- zirconium tungsten nitride (Zr2WN4) [No. 59]: DFT-r2SCAN volume 12.4 Å³ per atom